Simulation summary

Compound  Symmetry  Method  Formation enthalpy [eV per atom]
Sc2CaTe4  I422  AM05  -1.09
Sr2ZrAu3Sb4  P-4m2  PBEsol  -0.58